[PBE] BaSrTiNbO6 (F-43m): volume = 13.4 Å³ per atom
[LDA] tetragonal InAlSb2 (P-4m2), neutral vacant Al site, 32-atom cell: mean outward shift of the defect site's first shell of neighbours = -0.404 Å, largest shift of a host atom = 0.408 Å
[PBE] hexagonal Mg3ZnIn2 (P-62m), (010) face, 5.0 Å film: surface energy = 0.56 J/m²
[optB88-vdW] beta-silicon nitride, (0001) face, 7.3 Å film: electron affinity = 4.05 eV [observed: Si3N4 (amorphous): electron affinity = 2 eV]
[LDA] hexagonal germanium carbide (GeC) (P63/mmc), freestanding sheet, 2 layers: cleavage energy = 0.21 J/m²
[HSE06] MnSb2F12 (P-1), sheet, 2 layers: net moment = 0.33 μB per atom
[PBE] orthorhombic HfGeSn2O8 (Immm) (remark: doubtful): mean electronic relative permittivity = 4.727, long-wavelength refractive index (mean over directions) = 2.174
[PET-MAD-S 1.6 (machine-learned potential)] LuPd3 (Pm-3m), (111) surface, 4.6 Å film: surface energy = 1.53 J/m²